DFT results

Janus SnSSe (P3m1), +1.5% biaxial strain in the (0001) plane, other dimensions held by PET-MAD-S 1.6+D3(BJ) (machine-learned potential) → energy relative to the unstrained cell 5.268 meV/atom, mean in-plane stress, positive in tension 2.236 GPa
monoclinic Ti$_2$HfO$_5$ (#8), (001)-plane biaxial strain: +2.4% by PBEsol → longest distance from O to its first shell of neighbours 2.222 Å, strain normal to the (001) plane -1.905 %
GeSnSe$_4$, isolated sheet by LDA → calculated band gap 0.18 eV
TaNbO5 (Pm) by PBEsol (remark: doubtful: it includes the strain energy of another functional's geometry) → energy of formation -2.92 eV per atom